First-principles data

[optB88-vdW//r²SCAN+rVV10] clean tungsten (110) surface, reaction HfCl4 → HfCl3* + Cl* at a full inhibitor layer of butanoic acid (bound by nPrCOOH → C4H7O* + O* + ½ H2; 4.0 per nm²), 1.48 nm² cell (remark: not checked against measurements; the inhibitors move aside, over an unknown barrier): adsorbed-product state energy with respect to the isolated reactants = -0.91 eV
[r²SCAN-D4//ωB97X-D3(BJ)] product complex (PC) for the ligand exchange NbI5(g) + AlH(CH3)2(g) → NbHI4(g) + Al(CH3)2I(g), singlet (remark: not checked against measurements): enthalpy change from the free reactants at 298 K = -121.4 kJ mol⁻¹
[ωB97X-D3(BJ)] gaseous Fe(CO)3(NCMe), name: (acetonitrile)tricarbonyliron: Hirshfeld charge q(Fe) = 0.00 e, Hirshfeld charge on each CO ligand = -0.08 e, Hirshfeld charge on the acetonitrile ligand = 0.23 e, Hirshfeld spin population on the Fe atom = 1.91, spin population of each coordinated CO from Hirshfeld analysis = -0.01, Hirshfeld spin population on the acetonitrile ligand = 0.11
[PBEsol + Boltzmann transport with a constant mean free path] NiPdP (space group P-62m, #189), r2SCAN structure (remark: the same calculation in r2SCAN missed its lab check): apparent carrier density 1/(e·abs(⟨RH⟩)) at 295 K = 4.63 ×10²² cm⁻³, Hall-effect mobility at 295 K per nm of carrier mean free path = 1.12 cm² V⁻¹ s⁻¹
[r²SCAN] Mo (space group Im-3m, #229), in compression along [111], other stresses relaxed (remark: past the first instability in r2SCAN): lowest phonon frequency at 12% compressive strain (small-supercell wavevectors, translational modes excluded, negative if imaginary) = -1.62 THz, lowest phonon frequency at 20% compressive strain (small-supercell wavevectors, translational modes excluded, negative if imaginary) = -3.02 THz, lowest phonon frequency at 30% compressive strain (small-supercell wavevectors, translational modes excluded, negative if imaginary) = -10.50 THz
[RPBE//rev-vdW-DF2] SiIOC(CH3)(CHC(CH3)(O))(ad) on the (011) face of PtSi ending in a layer of Si (b axis shortest, c axis longest) (remark: the same calculation in rev-vdW-DF2 missed its lab check): formation energy relative to CH4(g), H2O(g), SiH4(g), HI(g) and H2(g) = 4.13 eV
[PBE0-D4//rev-vdW-DF2] solid Zn(hfac)2, molecular crystal, space group C2/c, 4 formula units per primitive cell, an ordered model of a disordered crystal (remark: the same calculation in rev-vdW-DF2 missed its lab check on differences between like compounds): static energy of sublimation ΔE_sub, phonons and molecular vibrations excluded = 98.1 kJ mol⁻¹, Δ_subH at 298 K = 92.4 kJ mol⁻¹, D4 dispersion correction to the static sublimation energy = 110.4 kJ mol⁻¹
[r²SCAN on HSE06 geometries] monoclinic ZrO2, N_i defect, charge -2, spin 1/2, about C1 symmetry, nucleus: Zr with 7 O at 2.08 to 2.40 Å and 1 N at 2.12 Å, 2.12 Å from the atom with the most spin (remark: this charge is never the stable one; the isotropic part is numerically unsure by about 3 MHz; the isotropic part lacks core polarization; in a test radical the isotropic part was over 25% off the all-electron value): ⁹¹Zr isotropic hyperfine coupling constant = 13.7 MHz